DFT results

According to hybrid DFT (HSE06), LiSrN (P42/mmc) has a theoretical least direct gap of 1.74 eV.